r2SCAN predicts that an In atom (with a share of the trapped electrons; neighbours O at 2.19, 2.21, 2.22, 2.49 and 2.55 Å; nearest metal In at 2.81 Å; 3.54 Å from the defect) at interstitial H (charge -1; as a hydroxyl; nearest metals Zn at 2.4 Å, In at 2.6 Å, In at 2.9 Å, In at 3.0 Å and In at 3.0 Å) in amorphous In-Zn-O with In:Zn = 5:1 (remark: such values missed their lab check, which had only other elements; a learned potential made the glass; the structure isn't a minimum in HSE06; it may ionize in a larger cell; metals trap two of the electrons, and in HSE06 such forms are almost never as stable as charge +1; includes a lasting rearrangement of the glass) has a quadrupole coupling constant C_Q of ¹¹⁵In of -286 MHz and an EFG asymmetry parameter η of 0.46. LAK on r2SCAN geometries gives an In atom (bonded to 6 O at 2.09 to 2.34 Å) in amorphous In-Zn-O with In:Zn = 2:1 (defect-free quenched configuration #6) (remark: such values missed their lab check, which had only other elements; a learned potential made the glass) a quadrupole coupling constant C_Q of ¹¹⁵In of -147 MHz. HSE06 on r2SCAN geometries gives an In atom (bonded to 6 O; 3.88 Å from the defect) at an O vacancy (charge +2; the missing O was bonded to 4 In; nearest metals In at 2.2 Å, In at 2.6 Å, In at 2.7 Å, In at 3.1 Å and In at 3.6 Å) in amorphous In-Ga-Zn-O (In:Ga:Zn = 3:1:1) (remark: such values missed their lab check, which had only other elements; a learned potential made the glass) a quadrupole coupling constant C_Q of ¹¹⁵In of 176 MHz.